compound & space group & system & functional & remark & result \\
\hline
W & Im$\bar{3}$m & vacancy-assisted Bi migration, substitutional on the W site, paired with V_W & r²SCAN & - & Bader charge on Bi in the most stable configuration -0.20 e; μ(Bi) in the lowest-energy state 0 Bohr magnetons; defect relaxation volume in the ground state 0.7 Å³; shortest Bi-W distance in the lowest-energy state 2.75 Å \\
Bi-for-Ta substitution in amorphous TaC & - & mean of the per-site values & r²SCAN & a learned potential made the glass & atoms-in-molecules (AIM) charge on Bi 0.53 e; Bader atomic volume of Bi 20.1 Å³; μ(Bi) 0 Bohr magnetons; nearest-neighbour distance from Bi 2.47 Å \\